PBEsol on rescaled r²SCAN geometries predicts that an unsupported 1.02-nm-thick nanosheet with (100) faces, made of Al3Sc in Pm-3m (5-atomic-layer slab, Al termination on both surfaces, ordered O overlayer adsorbed on the upper one at a coverage of 6 atoms/nm², 300 K, current ∥ [011]) (remark: not checked against measurements) has a ballistic conductance per unit width of 5.76 G₀/nm, a specific ballistic conductance G_b/A of 0.438 ×10¹⁵ S/m², a conductance per unit cross section relative to bulk in the ballistic limit of 0.760, a conductivity relative to bulk at the same constant relaxation time of 0.641 and a fraction of the adsorbate-free film's ballistic conductance along the same lattice direction of 0.845.
PBEsol on rescaled r²SCAN geometries gives an unsupported 1.86-nm-thick nanosheet with (111) faces, made of Cu in Fm-3m (9 atomic layers thick, top surface covered by an ordered nitrogen overlayer at 9 atoms nm⁻², T = 300 K, current ∥ [1-21]) (remark: not checked against measurements) a ballistic conductance per unit width of 21.3 G₀/nm, a specific ballistic conductance G_b/A of 0.890 ×10¹⁵ S/m², a conductance per unit cross section relative to bulk in the ballistic limit of 0.783, a conductivity relative to bulk at the same constant relaxation time of 0.557 and a fraction of the adsorbate-free film's ballistic conductance along the same lattice direction of 0.801.
PBEsol on rescaled r²SCAN geometries predicts that an unsupported 1.12-nm-thick nanosheet with (110) faces, made of Mo in Im-3m (5 atomic layers thick, top surface covered by an ordered chlorine overlayer at 7.1 atoms nm⁻², T = 300 K, current ∥ [001]) (remark: not checked against measurements; the adsorbed atoms are so close that they probably repel and overlap) has a ballistic conductance per unit width of 13.4 G₀/nm, a specific ballistic conductance G_b/A of 0.937 ×10¹⁵ S/m², a conductance per unit cross section relative to bulk in the ballistic limit of 0.714, a conductivity relative to bulk at the same constant relaxation time of 0.518 and a fraction of the adsorbate-free film's ballistic conductance along the same lattice direction of 0.653.
r2SCAN meta-GGA predicts that an unsupported 1.21-nm-thick nanosheet with (110) faces, made of NiAl in Pm-3m (6 monolayers, 300 K, transport along [1-10]) (remark: not checked against measurements) has a ballistic conductance per unit width of 13.7 G₀/nm, a specific ballistic conductance G_b/A of 0.875 ×10¹⁵ S/m², a conductance per unit cross section relative to bulk in the ballistic limit of 0.851 and a conductivity relative to bulk at the same constant relaxation time of 0.771.
r2SCAN meta-GGA predicts that a free-standing 0.23 nm thick (110) film of WSi2 in I4/mmm (1 atomic layer, 300 K, current along [1-10]) (remark: not checked against measurements; magnetic here, unlike the bulk, perhaps spuriously) has a Sharvin conductance per unit width with E_F shifted by -0.2 eV of 4.49 G₀/nm, a Sharvin conductance per unit width with E_F shifted by -0.1 eV of 4.86 G₀/nm, a Sharvin conductance per unit width with E_F shifted by +0.1 eV of 4.91 G₀/nm and a Sharvin conductance per unit width with E_F shifted by +0.2 eV of 4.60 G₀/nm.
RPBE on rescaled r²SCAN geometries gives an unsupported 1.73-nm-thick nanosheet with (100) faces, made of Ir in Fm-3m (9 monolayers, 300 K, transport along [001]) (remark: not checked against measurements) a ballistic conductance per unit width of 36.7 G₀/nm, a specific ballistic conductance G_b/A of 1.62 ×10¹⁵ S/m², a conductance per unit cross section relative to bulk in the ballistic limit of 0.808 and a conductivity relative to bulk at the same constant relaxation time of 0.655.
r2SCAN meta-GGA predicts that a free-standing 1.19 nm thick (111) film of W in Im-3m (13 atomic layers, 300 K, current along [10-1]) (remark: not checked against measurements) has a ballistic conductance per unit width of 7.52 G₀/nm, a specific ballistic conductance G_b/A of 0.489 ×10¹⁵ S/m², a conductance per unit cross section relative to bulk in the ballistic limit of 0.618 and a conductivity relative to bulk at the same constant relaxation time of 0.254.
PBEsol + non-self-consistent spin-orbit coupling on rescaled r²SCAN geometries predicts that a free-standing 0.65 nm thick (11-20) film of MoP in P-6m2 (4 atomic layers, 300 K, current along [0001]) (remark: not checked against measurements) has a ballistic conductance per unit width of 5.45 G₀/nm, a specific ballistic conductance G_b/A of 0.657 ×10¹⁵ S/m², a conductance per unit cross section relative to bulk in the ballistic limit of 0.867 and a conductivity relative to bulk at the same constant relaxation time of 0.426.
RPBE on rescaled r²SCAN geometries gives an unsupported 0.76-nm-thick nanosheet with (100) faces, made of Rh in Fm-3m (4 atomic layers thick, top surface covered by an ordered nitrogen overlayer at 6.9 atoms nm⁻², T = 300 K, current ∥ [001]) (remark: not checked against measurements) a ballistic conductance per unit width of 13.4 G₀/nm, a specific ballistic conductance G_b/A of 1.35 ×10¹⁵ S/m², a conductance per unit cross section relative to bulk in the ballistic limit of 0.578 and a conductivity relative to bulk at the same constant relaxation time of 0.337.
r2SCAN meta-GGA predicts that an unsupported 1.19-nm-thick nanosheet with (101) faces, made of MoSi2 in I4/mmm (12 atomic layers thick, terminated on each side by Si 0.99 Å above the next Mo plane before relaxation, current in the [010] direction at 300 K) (remark: not checked against measurements) has a Sharvin conductance per unit width with E_F shifted by -0.2 eV of 8.31 G₀/nm, a Sharvin conductance per unit width with E_F shifted by -0.1 eV of 8.21 G₀/nm, a Sharvin conductance per unit width with E_F shifted by +0.1 eV of 6.44 G₀/nm and a Sharvin conductance per unit width with E_F shifted by +0.2 eV of 5.37 G₀/nm.
r2SCAN meta-GGA gives an unsupported 2.93-nm-thick nanosheet with (100) faces, made of PtAl in P213 (24 atomic planes, Al/Pt-terminated top and bottom, each cut 0.92 Å above the next Al/Pt plane, 300 K, J ∥ lower-σ in-plane <100> axis) (remark: not checked against measurements) a Sharvin conductance per unit width with E_F shifted by -0.2 eV of 9.86 G₀/nm, a Sharvin conductance per unit width with E_F shifted by -0.1 eV of 7.06 G₀/nm, a Sharvin conductance per unit width with E_F shifted by +0.1 eV of 6.46 G₀/nm and a Sharvin conductance per unit width with E_F shifted by +0.2 eV of 6.94 G₀/nm.
PBEsol + non-self-consistent spin-orbit coupling on rescaled r²SCAN geometries predicts that a free-standing 0.64 nm thick (110) film of IrAl in Pm-3m (3 atomic layers, with 7.9 N atoms/nm² adsorbed in an ordered layer on the top face, 300 K, current along [001]) (remark: not checked against measurements) has a Sharvin conductance per unit width with E_F shifted by -0.2 eV of 7.67 G₀/nm, a Sharvin conductance per unit width with E_F shifted by -0.1 eV of 6.95 G₀/nm, a Sharvin conductance per unit width with E_F shifted by +0.1 eV of 6.85 G₀/nm and a Sharvin conductance per unit width with E_F shifted by +0.2 eV of 6.24 G₀/nm.
RPBE on rescaled r²SCAN geometries predicts that an unsupported 1.13-nm-thick nanosheet with (110) faces, made of Al in Fm-3m (8 monolayers, 300 K, transport along [001]) (remark: not checked against measurements) has a Sharvin conductance per unit width with E_F shifted by -0.2 eV of 18.1 G₀/nm, a Sharvin conductance per unit width with E_F shifted by -0.1 eV of 18.9 G₀/nm, a Sharvin conductance per unit width with E_F shifted by +0.1 eV of 18.4 G₀/nm and a Sharvin conductance per unit width with E_F shifted by +0.2 eV of 18.1 G₀/nm.
PBEsol on rescaled r²SCAN geometries gives an unsupported 1.07-nm-thick nanosheet with (0001) faces, made of Ru in P63/mmc (5 atomic layers thick, top surface covered by an ordered fluorine overlayer at 7.9 atoms nm⁻², T = 300 K, current ∥ [1-100]) (remark: not checked against measurements) a ballistic conductance per unit width of 20.4 G₀/nm, a specific ballistic conductance G_b/A of 1.49 ×10¹⁵ S/m², a conductance per unit cross section relative to bulk in the ballistic limit of 1.05, a conductivity relative to bulk at the same constant relaxation time of 0.789 and a fraction of the adsorbate-free film's ballistic conductance along the same lattice direction of 0.836.
RPBE on rescaled r²SCAN geometries gives an unsupported 1.9-nm-thick nanosheet with (110) faces, made of RuAl in Pm-3m (9 atomic layers thick, top surface covered by an ordered nitrogen overlayer at 7.9 atoms nm⁻², T = 300 K, current ∥ [001]) (remark: not checked against measurements) a Sharvin conductance per unit width with E_F shifted by -0.2 eV of 26.0 G₀/nm, a Sharvin conductance per unit width with E_F shifted by -0.1 eV of 26.9 G₀/nm, a Sharvin conductance per unit width with E_F shifted by +0.1 eV of 21.9 G₀/nm and a Sharvin conductance per unit width with E_F shifted by +0.2 eV of 19.0 G₀/nm.
r2SCAN meta-GGA gives an unsupported 2.32-nm-thick nanosheet with (110) faces, made of RhAl in Pm-3m (11 monolayers, 300 K, transport along [001]) (remark: not checked against measurements) a Sharvin conductance per unit width with E_F shifted by -0.2 eV of 14.0 G₀/nm, a Sharvin conductance per unit width with E_F shifted by -0.1 eV of 14.9 G₀/nm, a Sharvin conductance per unit width with E_F shifted by +0.1 eV of 15.7 G₀/nm and a Sharvin conductance per unit width with E_F shifted by +0.2 eV of 16.2 G₀/nm.